First-principles data

| compound | case | method | final number of antimony vacancies (V_Sb) | final number of tellurium vacancies (V_Te) | number of surviving interstitials, off-site atoms and antisites | like-atom replacement count | final distance of the primary recoil atom from its original lattice site [Å] |
|---|---|---|---|---|---|---|---|
| Sb2Te3 | recoiling Te atom, tetradymite structure, bonded to 3 Sb, 140-atom cell at 0 K, at r2SCAN+rVV10's lattice, kicked about 3° off [11-20], 42° from pointing at a bonded neighbour, on a line that passes 0.2 Å from the Te atom 4.3 Å ahead, one trajectory after a recoil of 13.1 eV | r2SCAN molecular dynamics | 0.00 | 1 | 2 | 1 | 4.0 |